DFT results

crystal; symmetry; method; B0 [GPa]
CuMgWMoO8; P-1; r2SCAN; 131